Simulation summary

formula, space group, system, theory, remark, result
defect complex of an oxygen vacancy and an added nitrogen atom near the a-HfO2/a-In3GaZn2O8 heterointerface, -, "d_int = 0.5 Å (in a-In3GaZn2O8, from interface #1)", HSE, one site in one model; a lower structure may be missing; the passivant doesn't stay bonded at the defect; includes a wider rearrangement of the stack; not checked against measurements, "ΔE of the passivation reaction with N2 molecules as reference, EF = midgap of a-In3GaZn2O8 (ΔE < 0 exothermic) 0.26 eV; ΔE_pass for NH3 → passivated defect + 3/2 H2, EF at midgap of a-In3GaZn2O8 (negative = exothermic) 1.37 eV"
(-111)-oriented monoclinic HfO2 after surface hydroxylation (2.3 × 10¹⁴ terminal and 2.3 × 10¹⁴ bridging OH groups/cm²), -, "I atom (bonded to Hf of the surface; accepting 2 H bonds from O) of reacted SiI4 (split into I3Si (on Hf and O) and I (on Hf)), adsorbed at a surface density of 0.76 × 10¹⁴ per cm²", HSE06 ΔSCF on r2SCAN+rVV10 geometries, "its lab check passed, but had no case like this; other products may be lower", binding energy Eb of the iodine 3d5/2 level with respect to the vacuum level of the surface without adsorbates (calibrated to one measured line) 623.62 eV
HF-induced splitting of SiH2(GeH3)-GeH3 (SiGe model cluster) at its Si–Ge bond with H3O⁺ as co-reactant under aqueous conditions, -, "explicit solvation by 3 extra waters, 1 molar etchant in preassociated form, associative channel", ωB97M-V/C-PCM//B3LYP-D4, "this method missed its lab check; in ωB97M-V/SMD it lies below a neighboring minimum, so is no barrier from that side", free energy of the third transition state (2 hydrogen transfers) relative to the isolated reactants at 25 °C 145.3 kJ/mol
amorphous In-Ga-Zn oxide (In:Ga:Zn = 3:2:1), -, "In atom (neighbours O at 2.13, 2.14, 2.15 and 2.21 Å; nearest metal Zn at 3.13 Å; 2.16 Å from the defect) with the most spin in its sphere at an O vacancy with one H 3.1 Å away (charge 0; as H on metal; the missing O was bonded to 2 In and 2 Ga; the metals nearest to the vacant site are Zn at 2.2 Å, In at 2.2 Å, In at 2.3 Å, In at 2.5 Å and Ga at 3.6 Å)", HSE06 on r2SCAN geometries, a learned potential made the glass; it may ionize in a larger cell; this form is never the stable one in HSE06, s contribution to the local spin moment in the PAW sphere 0.128 electrons; spin-up minus spin-down p occupancy of the atom's PAW sphere 0.056 electrons; local d spin magnetization in the PAW sphere 0.007 electrons
2H-MoS2, P63/mmc, "nitrogen–rhenium defect pair (N(S)–Re(Mo)), 2H, expt. lattice, 0 charge state", r²SCAN, -, mean QTAIM charge q(Mo) of 2 atoms 2.3 Å from the centre of the defect 1.41 e; atoms-in-molecules (AIM) charge of one sulfur atom 2.4 Å from the defect's center -0.55 e; mean QTAIM charge q(S) of 2 atoms 2.6 Å from the centre of the defect -0.57 e; mean QTAIM charge q(S) of 2 atoms 3.2 Å from the centre of the defect -0.58 e; mean QTAIM charge q(Mo) of 2 atoms 3.3 Å from the centre of the defect 1.28 e; mean QTAIM charge q(S) of 2 atoms 3.4 Å from the centre of the defect -0.63 e
Hf1 O4 Zr1, Pc, "aluminum substitutional on hafnium (Al(Hf)), spin-polarized, total moment 1 μB at charge state 0 and 0 μB at charge state -1", DD-r2SCAN + one-dimensional multiphonon theory with HSE06 coupling, "the same atoms are lower as another defect; the carrier changes its orbital on the way; the host also self-traps holes; from an extrapolated curve; near or past the s-wave limit, so it only shows fast capture; such values missed their lab check badly, and real capture can be far faster", "direct multiphonon-emission cross section for valence-band hole capture at 300 K, q = -1 3.3e-13 cm²"
gas-phase dissociative ionization e⁻ + SiCpCl3 → SiCl3⁺ + Cp + 2 e⁻, -, -, CCSD(T)//ωB97X-D3(BJ), not checked against measurements, "Eth (thermochemical, 0 K) 11.13 eV"
"Al-doped CdTe (F-43m, 2.3×10²⁰ cm⁻³, 1.56% of Cd sites substituted)", -, "periodic impurity array (q = 0), undoped r2SCAN+rVV10 latt. params., w/o SOC", TASK on r2SCAN geometries, not checked against measurements, "change in VBM energy due to doping, with the host atom cores as reference -0.024 eV; valence-band-edge spectral weight after doping 97 %; fraction of the valence band edge state on aluminum 0.0 %; CBM energy of the doped crystal relative to the pristine CBM, after alignment at the host cores -0.052 eV; spectral weight retained by the conduction band edge 99 %; Al character of the CBM 1.1 %"
CCF3 adsorbed on the Rh(100) surface, -, -, r2SCAN+rVV10//rev-vdW-DF2, the same calculation in rev-vdW-DF2 missed its lab check, "formation energy E_f with respect to gaseous CH4, HF and H2 2.68 eV"
rutile GeO2, P42/mnm, "gallium–antimony defect pair (Ga(Ge)–Sb(Ge)), most stable geometry for each charge state", DD-r2SCAN, not checked against measurements, "lowest principal value of the force dipole tensor at defect charge q = 0 (positive when it dilates the crystal) 12.2 eV; intermediate principal elastic dipole component, charge 0 (sign convention: positive = expansive) 15.8 eV; largest eigenvalue of the defect force-dipole tensor at charge 0 (positive when the defect expands the lattice) 19.7 eV"
gaseous MoCp(CO)2, -, name: dicarbonyl(cyclopentadienyl)molybdenum, ωB97M-V//ωB97X-D3(BJ), -, adiabatic electron affinity Eea 1.45 eV
RuAl(110)/Pca2_1-Hf0.5Zr0.5O2(001)/RuAl(110) heterostructure under short-circuit boundary conditions, -, "8 cation planes thick, ordered alloy, CsCl-type RuAl strained to fit the film, abrupt single-domain model, polarization counted from cubic fluorite, with 1 O added for each outermost cation at its top interface, polarized toward the top interface, at the interface that the polarization points away from", r2SCAN+rVV10, not checked against measurements, vertical distance between the outermost film cations and the electrode's surface plane 2.72 angstrom; Δz_buckling (first electrode layer) 0.28 angstrom; σ_Bader (electrode half next to the interface) 3.46 e/nm²; average Bader charge per O atom in the film's outermost O layer -1.39 e; maximum O–cation rumpling at the film's termination (positive for O outward) 1.57 angstrom
"HfO2:(Sc,W) in the polar Pca2₁ phase, on 12.5% and 6.25% of cation sites respectively", -, "zero stress, one Hf26Sc4W2O64 special quasirandom structure (SQS)", GGA-PBEsol, not checked against measurements, ε∞ (mean) 5.31
wurtzite AlN, P63mc, "technetium substitutional on aluminum (Tc(Al)), -2 charge state, spin-2, near-Cs symmetry", r2SCAN on HSE06 geometries, -, sum of Al atomic spin populations 0.39 electrons; sum of N atomic spin populations 0.75 electrons; sum of Tc atomic spin populations 2.86 electrons
single Ni adatom on 3% biaxially tensile-strained Ta(110), -, -, transition-state theory on RPBE with r2SCAN+rVV10's prefactor, not checked against measurements, hopping rate per path in the easiest direction at 25 °C 7800 s⁻¹; hopping rate per path in the easiest direction at 100 °C 370000 s⁻¹; hopping rate per path in the easiest direction at 250 °C 3e+07 s⁻¹; hopping rate per path in the easiest direction at 400 °C 3.4e+08 s⁻¹
amorphous Ga-Zn oxide (Ga:Zn = 2:1), -, "O atom (neighbours Ga at 1.89 Å (which has 4 O), Ga at 1.92 Å (4 O), Ga at 1.94 Å (4 O); 2.19 Å from the defect) at an O vacancy (charge +2; the missing O was bonded to 3 Ga; nearest metals Ga at 1.7 Å, Ga at 1.9 Å, Ga at 2.5 Å, Ga at 3.3 Å and Zn at 3.3 Å), 1 eV broadening, energy scale calibrated to ZnO's measured peak", r2SCAN with half a core hole, such values missed their lab check; a learned potential made the glass; includes a lasting rearrangement of the glass, "E_onset (O K-edge, σ = 0.25 Mb) 532.58 eV; spectral centroid Ec of the oxygen K-edge absorption in the range 528 to 548 eV 539.08 eV; O K-edge XAS peak position (1st of 3 peaks) 534.6 eV; O K-edge photoabsorption peak location (no. 2 of 3) 540.2 eV; O K-edge absorption peak energy (3rd of 3 peaks) 543.0 eV"